Computed values

1. Ru(EtCp)2 adsorbed on bare Rh(111), coverage 1.01 per nm², intact: r²SCAN+rVV10 (remark: partly dissociated, with a bond stretched by over 18%) shortest adsorbate–surface Ru–Rh distance 2.53 Å, shortest adsorbate–surface C–Rh distance 2.09 Å, shortest adsorbate–surface H–Rh distance 1.89 Å, maximum adsorption-induced Ru–C bond length change 1.417 Å, maximum adsorption-induced C–H bond length change 0.068 Å, largest C-C bond length change upon adsorption 0.065 Å